Computed values

MACE-MPA-0 (machine-learned potential) gives FeNiB2 in P21/m an enthalpy of formation of -0.29 eV atom⁻¹.

vdW-DF-C09 gives lanthanum yttrium oxide (LaYO3) in P2_1/m, monoclinic an enthalpy of formation of -3.75 eV atom⁻¹.

DFT-LDA predicts that SiGe5N8 in I-4, tetragonal has an enthalpy of formation of -0.59 eV atom⁻¹.

DFT (PBEsol) gives In4SeS3 in Pm-3m, cubic an enthalpy of formation of -0.44 eV atom⁻¹.